Computed values

DFT-r2SCAN predicts that orthorhombic CdNi2La2 in Cmmm, No. 65 has an enthalpy of formation of -0.34 eV/atom.